First-principles data

At the HSE level, SrZn3Te4 (space group I-42m) shows a calculated band gap of 1.83 eV. At the r²SCAN level, La2CBr (space group R-3m) shows a calculated band gap of 0.00 eV. At the DD-r²SCANH with spin-orbit coupling level, CsAl₃O₅ (space group C2/c) shows a calculated band gap of 8.07 eV. According to HSE06 with spin-orbit coupling, NaThMnH₆ (space group F4̄3m) has a calculated band gap of 3.22 eV. At the r²SCAN level, PdIn (space group P6/mmm) shows a calculated band gap of 0.00 eV. In the lab, PdIn (B2, Pm-3m) shows a band gap of 0 eV (a metal, no gap). According to HSE, Lu(IO3)(OH)2 (space group P1) has a calculated band gap of 4.94 eV. At the HSE06+D3 level, Cs2O (space group P-3m1) shows a calculated band gap of 2.36 eV. As measured, Cs2O (R-3m) has a band gap of 2.1 eV (n-type, approximate). According to HSE, orthorhombic barium iodide (space group Pnma) has a calculated band gap of 4.19 eV. According to HSE, Tl₂PbBi₂O₆ (space group P3̄) has a calculated band gap of 2.21 eV. At the HSE level, PZT 50/50 (space group R3m) shows a calculated band gap of 3.89 eV. According to HSE, KBaScF₆ (space group Imm2) has a calculated band gap of 8.15 eV. At the GW (G₀W₀@r²SCAN) level, CdInGaSe₄ (space group I4̄) shows a calculated band gap of 2.10 eV.